1. WO2 (tungsten dioxide) [#160]: rev-vdW-DF2 elastic constant C33 54.78 GPa, elastic constant C44 12.31 GPa, ν (Hill average) 0.258
2. Sc2CS [P3m1]: PET-OMat-S (machine-learned potential) formation energy -0.90 eV/atom
3. VSe2 (vanadium diselenide), isolated sheet: PBE+rVV10L N(E) within ~0.2 eV of EF 0.480 states/eV per atom, degree of spin polarisation around EF -9.85 %, largest atomic spin magnetic moment 0.750 Bohr magnetons
4. BiSbSeTe2, sheet, +3% uniaxial strain along a shortest lattice vector, other dimensions held: GGA-PBEsol ionization potential (IP) 5.25 eV